## orthorhombic Fe₅CoB₂(210) surface (space group No. 31)
r²SCAN results
surface formation energy: 2.75 J/m²

## Fe3RuS8 (space group R-3)
HSE results
theoretical E_g (direct): 2.03 eV
theoretical band gap including spin-orbit coupling: 1.97 eV